Compound, System, Theory, Remark, Result
a-InGaZnO4 cooled at a rate of 270 × 10¹² K/s, "In atom (bonded to 5 O; 3.66 Å from the defect) at interstitial H (charge -1; as H on metal; nearest metals Zn at 1.7 Å, In at 2.0 Å, Zn at 2.1 Å, Ga at 2.7 Å and Ga at 3.4 Å)", r²SCAN, "not checked against measurements; a learned potential made the glass; usually not the lowest form at this charge; without the cell's charged background, about 0.2 eV higher per unit of positive charge; with the core hole its sign may differ", initial-state chemical shift of the In 1s binding energy from its mean in the defect-free film 0.08 eV; initial-state In 1s core-level shift (CLS) from the same atom's binding energy in the pristine structure 0.03 eV
unsupported ultrathin film of rutile-phase TiO2 (P42/mnm) consisting of 2 cation planes parallel to (100), clean slab, r²SCAN+rVV10, "not checked against measurements; the film left that phase as it relaxed, and what it became depends on the search; these methods wrongly put other TiO2 phases below rutile", relative energy E_rel (bulk P42/mnm rutile = 0) 864.2 meV per cation
bare (111) face of copper, "(cyclopentadienyl)tris(dimethylamido)hafnium adsorbed on a full inhibitor layer of acetylacetone (enol) (bound by Hacac → C5H7O2* + ½ H2; 2.7 per nm²), less one molecule per cell,, in-plane cell area 1.48 nm², pressure of the gas 10 Pa", transition-state theory on optB88-vdW//r²SCAN+rVV10, not checked against measurements; with estimated vibrations, "common logarithm of the fraction of sites occupied by the intact molecule at equilibrium at 250 °C, disregarding reactions -3.5"
bare silicon (001) surface with a 2×1 reconstruction, "band of the umbrella of GeH3 bonded to Si (one mode per cell) at the reacting site after the step GeH4(g) → GeH3* + H* (at the two atoms of one dimer (bare Si and bare Si)), slab model with a cell area of 2.4 nm²", r²SCAN+rVV10, the product may have lower forms, vibrational frequency in the harmonic approximation 779 1/cm; harmonic band position after H → D exchange 559 1/cm